Within r²SCAN+rVV10, the (101̄1) surface of Ag₂ZrP₂O₈ [P3̄] is found to have a surface energy of 0.6 J/m².
NaAlSi₈C₆N₂₀ [P2] was studied in PBE0, where its magnetic moment equals 0.0 μB per atom.
Within PBEsol, Cu₂Pd₂H₃ [Cmmm] is found to have a density of 9.50 g/cm³, an energy above competing phases of 22 meV/atom and a states at Fermi level of 0.21 per eV per atom.
Li6BP(PO4)2 [Imm2] was studied in r²SCAN+rVV10, where its volume equals 11 Å³ per atom.